Simulation summary

With DFT (r2SCAN), we obtain for Pd6V2Zn (space group Fmmm, no. 69) a mean Bader charge (V) of 1.28 e, a mean Bader charge (Pd) of -0.51 e and a mean Bader charge (Zn) of 0.47 e.